DFT results

Calculations on dissociative electron ionisation of isolated RuS3 to RuS2⁺ + S + 2e⁻ (cation rearranged) with PBE0-D3(BJ)//ωB97X-D3(BJ) (remark: not checked against measurements; the double hybrid and the other functionals disagree) yield a reaction threshold energy from thermochemistry at 0 K of 11.52 eV.
With HSE06 ΔSCF on r2SCAN+rVV10 geometries, we obtain for a C atom (in C5H7O; bonded to 2 C, and to Si of the surface) of reacted acetylacetone (enol) (split into C5H7O (on Si) and OH (on Si)) on clean Si(100)-p(2×2) with buckled dimers (adsorbate coverage of 0.85 per nm²) (remark: not checked against measurements; other products may be lower; less sure, as electrons probably drifted into a level that the hole pulls down) a C 1s binding energy shift vs. gas-phase acetylacetone (reference C bonded to O and 2 C, bond lengths to non-H atoms 1.31, 1.38 and 1.49 Å) of -3.57 eV.